Calculated properties

1. Si vacancy near the SiO2-covered polar faces of 4H-SiC, 5.8 Å into the 4H-SiC from interface 1, the Si face, (0001), of 4H-SiC against SiO2, at a site bonded to 4 C: r2SCAN (remark: one site in one model; shallow levels aren't counted; the defect moves or rebonds away from this site) trap charge state in equilibrium with E_F at E_v of 4H-SiC 2 e, defect charge state with the Fermi level at the conduction band edge of 4H-SiC -3 e